DFT results

We ran r2SCAN with HSE06 band edges on Ti₃Pt/AlGaSb₂(110) (remark: this method failed its lab check) and found that its barrier height ΦBn is 0.43 eV and its barrier height ΦBp is 0.42 eV.